Simulation summary

Task: estimate the PBE0@PBE result for a nanosheet of InSbSe2Te (in the BiSbSe2Te lattice).
Answer: calculated lowest direct band-gap energy E_dir 2.154 eV

Experimentally, Si (Fd-3m) has a Poisson's ratio of 0.279, a microindentation hardness of 1150 kgf/mm², or 11.28 GPa, a longitudinal speed of sound of 9.1 km/s and a transverse speed of sound of 5.34 km/s.
Task: estimate the PBE result for hexagonal diamond Si [P63/mmc].
Answer: second-order elastic constant C33 206.1 GPa, second-order elastic constant C44 48.97 GPa, Poisson's ratio (Voigt–Reuss–Hill average) 0.218, calculated Vickers hardness (empirical relation) 9.331 GPa, aggregate compressional wave velocity VP 8.663 km/s and aggregate shear-wave velocity VS 5.202 km/s